Calculated properties

crystal  space group  functional  remark  result  measured
rutile titania  #136  PBE+D3(BJ)  -  formation energy per atom -3.05 eV per atom  formation enthalpy -218 kcal/mol (rutile, 298 K)
MgCdB4C4  P2/m  SevenNet-0 (machine-learned potential)  without LO-TO splitting  highest-frequency Γ mode without LO–TO splitting 1116 1/cm  -